Task: estimate the PET-OMAD-S (machine-learned potential) result for cubic BaF2 [Fm-3m] (-1% biaxial strain in the (001) plane).
Answer: directionally averaged lattice thermal conductivity κ_L at room temperature 6.221 W m⁻¹ K⁻¹, κ_L (⊥ c, 300 K) 6.230 W m⁻¹ K⁻¹, lattice thermal conductivity κ_L along c at room temperature 6.204 W m⁻¹ K⁻¹ and mean phonon thermal conductivity κ_ph at room temperature, excluding phonon-isotope scattering 6.236 W m⁻¹ K⁻¹
In the lab, unstrained BaF2 (cubic, Fm-3m) shows a thermal conductivity of 11.7 W/(m K) (286 K). In the lab, unstrained BaF2 (fluorite, Fm-3m) shows a thermal conductivity of 0.12 W/(cm K) (single crystal, 273 K).

Q: What does PET-OMAD-S (machine-learned potential) give for CuAu-ordered GaAlN2 [P-4m2] (at 12 GPa)?
A: The directionally averaged lattice thermal conductivity κ_L at room temperature is 180.0 W m⁻¹ K⁻¹, the κ_L (⊥ c, 300 K) is 198.5 W m⁻¹ K⁻¹, the lattice thermal conductivity κ_L along c at room temperature is 143.0 W m⁻¹ K⁻¹ and the mean phonon thermal conductivity κ_ph at room temperature, excluding phonon-isotope scattering is 199.7 W m⁻¹ K⁻¹.

Q: What does DFT-r2SCAN give for PtPd2Al [P4/mmm]?
A: The V/N is 15 Å³ per atom.

Task: estimate the rVV10 result for TiSn2Se6 [C2/m].
Answer: near-Fermi-level density of states (DOS, window half-width ≈ 0.2 eV) 0.357 states/eV per atom, modulus of rigidity (Hill average) 15.69 GPa, Hill Young's modulus E_H 41.19 GPa and ν_H 0.313